DFT results

Task: estimate the r2SCAN result for Sb substituting for Te (next to 5 Ba and 1 Ca) in Ba3CaTe4 [Cmmm] (1 in 16).
Answer: net spin moment of the cell 1 μB

Q: What does r2SCAN give for a neutral S-on-Cl antisite in Mn2SCl2 [C2/m] (30-atom cell)?
A: The net spin moment of the cell is 1 μB and the largest spin moment on one atom is 4.473 μB.